Compound, Space group, System, Method, Remark, Energy relative to the I-4m2 structure [meV/atom]
TiVO₄, "I-4m2, no. 119", F₂₂₂ before optimization, PET-OMat-S (machine-learned potential), -, -0.30
SnSi₂, "P6/mmm, no. 191", -, PET-OMat-S (machine-learned potential), doubtful: it relaxed to a cell whose proportions differ from the given one's by over 8%, 262.8
SiGa, "F-43m, no. 216", -, PBE, doubtful: it includes the strain energy of another functional's geometry, 42.52
PbSi, P63mc, -, PBE, -, -97.17
ordered Si₀.₅Ge₀.₅, "P6₃/mmc, no. 194", -, rVV10, doubtful: it includes the strain energy of another functional's geometry, 7.75
GeSb2Te4, R3m, -, LDA, doubtful: it includes the strain energy of another functional's geometry, -92.75
ordered Sn₀.₅Ge₀.₅, "P6₃/mmc, no. 194", -, PBEsol, doubtful: it includes the strain energy of another functional's geometry, 48.66
ordered Cd₀.₅Hg₀.₅Se₀.₅Te₀.₅, "Pmm2, no. 25", -, PBEsol+D3(BJ), doubtful: it includes the strain energy of another functional's geometry, -6.38
HfZrO4, P21/c, -, SevenNet-l3i5 (machine-learned potential), -, 32.19
β-quartz silica, -, -, SevenNet-l3i5 (machine-learned potential), -, -17.84
beta-quartz germania, -, -, r2SCAN, doubtful: it includes the strain energy of another functional's geometry, 52.83